* Mo3WO12 (space group Cm, #8), biaxially strained by +1% in the (001) plane: HSEsol calculated smallest direct gap 3.090 eV
* BaSr3O8 (space group Fmmm, #69), uniaxial ε_[001] = -3%, ε_⊥ = 0: HSE06 mean distance to the nearest neighbour 1.830 Å, shortest distance from Sr to its first shell of neighbours 2.491 Å, longest distance from Sr to its first shell of neighbours 2.611 Å
* Nb3SnS5Se3 (space group P3m1), at 1 GPa: TASK density of states within about 0.4 eV of the Fermi level 0.458 states/eV per atom
* SbS (space group P-3m1, #164), biaxially strained by -0.5% in the (0001) plane: r2SCAN+D3(BJ) lattice constant a 3.933 Å, lattice constant c 22.90 Å, density 4.995 g/cm³, mean distance to the nearest neighbour 2.730 Å, shortest distance from S to its first shell of neighbours 2.663 Å, longest distance from S to its first shell of neighbours 2.894 Å
* ZrTiMoN3 (space group I4mm, #107): r²SCAN formation energy -1.38 eV/atom
* CuRhNi2Al2 (space group Amm2, #38): MACE-MPA-0 (machine-learned potential) formation energy -0.44 eV/atom
* Ba2PbBi2 (space group Cmc2_1, #36): r²SCAN formation energy -0.88 eV/atom
* CrSCl (space group Pmmn, #59): rev-vdW-DF2 longest distance from Cl to its first shell of neighbours 2.360 Å
* Zr3TiSb4 (space group P-3m1): mBEEF (remark: doubtful: it includes the strain energy of another functional's geometry) energy relative to the P3m1 order 2.827 meV/atom
* SeTe (space group C2/m, #12), biaxially strained by -2% in the (001) plane: HSE06+D3(BJ) density of states within about 0.2 eV of the Fermi level 0.200 states/eV per atom, mean Fermi velocity 9.443 10⁵ m/s
* Na3LaAs2 (space group P-3m1, #164): r²SCAN density 4.140 g/cm³, mean distance to the nearest neighbour 2.927 Å, lattice constant a 4.718 Å, lattice constant c 7.442 Å, mean distance from the Na site to its first shell of neighbours 3.058 Å
* CH8N4O4S (space group P-1, #2), pressure: 2 GPa: DD-r2SCANH calculated smallest direct gap 9.349 eV
* SnGe2STe2 (space group Imm2, #44): GGA-PBEsol volume 25.7 Å³/atom
* InGa4P2As3 (space group Imm2), -1.5% biaxial strain in the (001) plane: HSE06 longest distance from Ga to its first shell of neighbours 2.443 Å, strain normal to the (001) plane 1.303 %
* Li5CoSeO2 (space group P4/mmm, #123): GGA-PBEsol formation energy -1.37 eV/atom
* MgTiN2 (space group R-3m, #166): SevenNet-0 (machine-learned potential) bulk modulus 178 GPa
* SiO2 (space group I4_1/amd, #141): GGA-PBEsol formation energy -2.76 eV/atom; vs observed: SiO2 (α-quartz, P3121): formation enthalpy -911 kJ/mol (298 K)
* L21 TiFe2Ge: PET-OMat-S (machine-learned potential) bulk modulus 206 GPa
* Pb3CdSe4 (space group P4/mmm, #123), P4mm atomic arrangement: GFN1-xTB (tight binding) energy relative to the P4/mmm order 0.033 meV/atom
* Sn2Te2Se (space group Cmc2_1, #36), -0.75% uniaxial strain parallel to [100]: PET-MAD-S 1.6 (machine-learned potential) energy relative to the unstrained cell 0.215 meV/atom, uniaxial stress, positive in tension -0.293 GPa
* Hf3CoNi2Si3 (space group P3m1), +4.5% uniaxial strain along [0001]: r²SCAN mean transverse strain -1.459 %
* TiV4Mo (space group Cmmm, #65): GGA-PBEsol elastic Debye temperature 397.4 K
* Ba2CoLiN (space group P4/mmm, #123), lattice parameters set to Ba2CoAgN values: r²SCAN (remark: doubtful) largest spin moment on one atom 0.000 μB
* Na2O (space group R-3m, #166): GGA-PBEsol elastic constant C11 78.26 GPa, elastic constant C12 17.88 GPa, elastic constant C13 2.63 GPa, elastic constant C33 7.43 GPa, elastic constant C44 -0.46 GPa
* MnFe (space group P6mm): EV93 net magnetic moment 3.00 μB/atom
* Ta2WMoSe8 (space group P-6m2, #187): rev-vdW-DF2 volume 21.3 Å³/atom
* AgZrPd2 (space group P6_3/mmc, #194): GGA-PBEsol volume 17.5 Å³/atom
* TaRu (space group P4/mmm, #123), +1.5% uniaxial strain parallel to [001]: r²SCAN density of states within about 0.2 eV of the Fermi level 0.930 states/eV per atom, mean Fermi velocity 5.193 10⁵ m/s, energy relative to the unstrained cell 2.179 meV/atom, uniaxial stress, positive in tension 3.008 GPa
* Ga3Al2P4As (space group R3m, #160), biaxially strained by +0.5% in the (0001) plane: r²SCAN hole mass (harmonic mean over directions) 0.263 m_e
* Ti2GaAl3 (space group R-3m, #166), lattice parameters set to Hf2GaAl3 values: r2SCAN+SOC calculated band gap 0.00 eV
* TiCoIrPt (space group P4_222, #93): LDA net magnetic moment 0.35 μB/atom
* Be2HgZnSeTe3 (space group Pmm2): r²SCAN formation energy -0.46 eV/atom